Calculated properties

An In atom (bonded to 4 O and 1 H; to 5 O without the defect; 1.92 Å from the defect) at an O vacancy holding one H (charge -1; as H on metal; the missing O was bonded to 2 In and 2 Zn; nearest metals Zn at 1.8 Å, In at 1.8 Å, Zn at 2.3 Å, In at 2.3 Å and Zn at 3.3 Å) in non-crystalline In-Zn oxide of metal composition In:Zn = 2:1 was studied in DFT (r2SCAN) (remark: not checked against measurements; a learned potential made the glass; the structure isn't a minimum in HSE06; it may ionize in a larger cell; metals trap two of the electrons, and in HSE06 such forms are almost never as stable as charge +1; without the cell's charged background, about 0.2 eV higher per unit of positive charge; with the core hole its sign may differ), where its In 1s BE shift (initial state only) vs. mean In BE of the defect-free film equals 0.13 eV and its initial-state ΔBE(In 1s) vs. the same atom without the defect equals 0.27 eV.
the gas-phase oxidative addition Ir(EtCp) + Cl2 → Ir(EtCp)Cl2 was studied in PW6B95-D3(BJ)//ωB97X-D3(BJ) (remark: the same calculation in ωB97M-V missed its lab check on transition metals' reaction enthalpies; strong spin-orbit coupling is left out), where its enthalpy of reaction at 298 K equals -591.0 kJ mol⁻¹.
A ruthenium-vacancy complex (VNb–RuNb) in Nb in #229 (in the lowest-energy configuration along its migration path) was studied in DFT (r2SCAN) (remark: the same calculation in PBEsol missed its lab check), where its lowest eigenvalue of the elastic dipole tensor (positive for lattice expansion) equals -14.6 eV, its median of the three elastic dipole tensor eigenvalues (positive when the crystal tends to expand) equals -14.6 eV and its largest principal value of the elastic dipole tensor (positive for lattice expansion) equals -13.8 eV.
Within PBE0-D3(BJ)//ωB97X-D3(BJ), the reactant complex of the gas-phase ligand exchange BBr(CH3)2 + Al(CH3)3 → B(CH3)3 + Al(CH3)2Br (singlet) (remark: not checked against measurements) is found to have a ΔH_298 with respect to the isolated reactants of -31.5 kJ mol⁻¹.
The vacancy–scandium complex (VO–ScMg) in B1 MgO (charge 0, spin 1/2, about C2v symmetry, nucleus: Sc with 5 O at 2.13 to 2.25 Å, part of the defect and with the most spin) was studied in hybrid DFT (HSE06), where its Voronoi spin population of the atom equals 0.668 electrons, its PAW-sphere s spin population of the atom equals 0.009 electrons, its integrated p spin density inside the atomic PAW sphere equals 0.014 electrons and its d-projected spin magnetization within the atom's PAW sphere equals 0.611 electrons.
Within RPBE, Co diffusion along the (11-23)[1-100] symmetric tilt grain boundary in hcp Ru (remark: the same calculation in r2SCAN missed its lab check; may depend on the cell's width) is found to have a diffusion activation energy along [11-2-2], including any defect formation of 2.31 eV, a change in diffusion activation energy from bulk to boundary (direction of lowest activation energy) of -3.04 eV and an effective boundary activation energy with segregation, Qgb + E_seg, minus the bulk activation energy (lowest-Q direction) of -3.29 eV.
The reaction O-H* + Hf(NEtMe)4 → O-Hf(NEtMe)3* + HNEtMe (first ligand exchange) on hydroxylated β-Ga2O3(010) with 5.8 terminal and 5.8 bridging OH/nm² (1.37 nm² supercell) was studied in RPBE//r²SCAN+rVV10 (remark: r2SCAN+rVV10 missed its lab check on barriers; a barrierless path may exist; a lower path may exist; the path ends above the lowest product, and the step's own rise may be far lower), where its effective energy barrier including the desorption step (largest climb from any state to any later state) equals 1.42 eV.
Within LAK on r²SCAN geometries, an O atom (bonded to 3 In and 1 Zn; 2.96 Å from the defect) at interstitial H (charge +1; as a hydroxyl; nearest metals Zn at 2.3 Å, Ga at 2.5 Å, In at 2.6 Å, In at 3.4 Å and In at 3.4 Å) in non-crystalline In–Ga–Zn oxide with [In]:[Ga]:[Zn] = 4:1:1 (remark: such values missed their lab check; a learned potential made the glass; includes a lasting rearrangement of the glass) is found to have a ¹⁷O quadrupole coupling C_Q (eQV_zz/h) of 3.15 MHz.
Within PBEsol (partly with r²SCAN force constants) + T-matrix and Boltzmann transport, tellurium vacancies in cubic TeZn (defect charge +2, conc. 1E20 cm-3, temp. 300 K, relaxation-time approx., w/o free-carrier scattering) (remark: the same calculation in r2SCAN missed its lab check on dopants that give free carriers; the defect's scattering is probably a little low; a lower structure may have been missed; this charge state may not be the stable one) is found to have a frequency below which phonons carry 50% of the heat of 0.81 THz and a phonon MFP Λ at κ_cum/κL = 50% of 150 nm.
the aqueous conversion of [WOCl(OH)3(H2O)]⁻ (octahedral, doublet) to [WOCl(OH)3]⁻ (trigonal bipyramidal, doublet) (reaction balanced with liquid water) was studied in ωB97M-V/SMD//B3LYP-D4 with 12 explicit outer waters and a learned potential's vibrations (remark: not checked against measurements; unsure by about 10 kJ/mol), where its standard-state Gibbs free energy change (25 °C) equals 2.0 kJ mol⁻¹.
Within DD-r²SCAN, the hydrogen–vacancy complex (H_i–Vac_O) in α-quartz O2Si (total spin moment of 0 μB in the +3 charge state and 1 μB in the +2 charge state) (remark: one charge is never the lowest (negative U); the pair isn't bound at some charges; an unsure charge correction) is found to have a mass-weighted lattice relaxation ΔQ between the +3 and +2 charge states of 4.04 amu^½ Å and a max. atomic displacement, +3/+2 of 0.39 Å.
Au self-diffusion along the Σ5 (210)[001] symmetric tilt grain boundary in fcc Au was studied in RPBE (remark: the same calculation in r2SCAN missed its lab check; may depend on the cell's width), where its Em of the Au self-interstitial along [001] equals 0.25 eV and its Em of the Au self-interstitial along [1-20] equals 0.22 eV.